Simulation summary

orthorhombic Cu₂Co₃PtAl₂ (Pmmm), on the lattice of Ir2Co3PtAl2 by r²SCAN -> magnetic moment 0.6 μB per atom
rhombohedral Cd₄HgSe₂Te₃ (R3m), +2.4% uniaxial strain along [11-20] by MACE-MPA-0 (machine-learned potential) -> energy relative to the unstrained cell 2.130 meV/atom, uniaxial stress, positive in tension 0.829 GPa
ZrTaSiGe (Pmmm) by revTPSS -> volume 17 Å³ per atom
orthorhombic Al₂B₂N₃As (Imm2) by HSE06 -> computed smallest direct gap 2.085 eV
MgInCl5 (Immm) by PBEsol (remark: doubtful) -> hole mass (harmonic mean over directions) 1.984 m_e
tetragonal RuPt₄Zn (P4/mmm) by HSE06 -> computed band gap 0.0 eV
tetragonal RuIn₃ (P4₂/mnm) by PBEsol -> volume 22 Å³ per atom
tetragonal NdBi₂O₄Cl (P4/mmm) by sX-LDA -> magnetic moment 0.4 μB per atom
IrPd5Si3 (I-4m2) by HSE06 -> lowest optical phonon at the zone centre (negative if imaginary) 78.86 cm⁻¹
rhombohedral NiZn₂Cu₄ (R3m) by SevenNet-0 (machine-learned potential) -> elastic constant C44 28.15 GPa, Poisson's ratio (Hill average) 0.386, longitudinal speed of sound in a polycrystal 4.530 km/s, transverse speed of sound in a polycrystal 1.952 km/s, elastic Debye temperature 284.7 K
MgMnTeO6 (P312), at 4 GPa by LDA (remark: not the ground state) -> hole mass (harmonic mean over directions) 2.830 m_e, largest spin moment on one atom 2.554 μB
SiO2 (P6322), -0.8% uniaxial strain along [11-20] by PBEsol -> hole mass (harmonic mean over directions) 1.666 m_e, median energy of the optical transitions 12.85 eV, energy relative to the unstrained cell 0.356 meV/atom, uniaxial stress, positive in tension -0.550 GPa
hexagonal silver bifluoride (P6₃/mmc), +0.8% biaxial strain in the (0001) plane by MACE-MPA-0 (machine-learned potential) -> volume 15 Å³ per atom
orthorhombic SnPd (Pnma) by r²SCAN -> formation energy -0.5 eV per atom
cubic silver orthophosphate (P-43m) by HSE12s -> computed band gap 1.7 eV
rhombohedral CoPd₂Ni₄ (R3m) by SOGGA -> density of states within about 0.2 eV of the Fermi level 1.473 states/eV per atom, spin polarisation near the Fermi level -74.02 %, largest spin moment on one atom 1.809 μB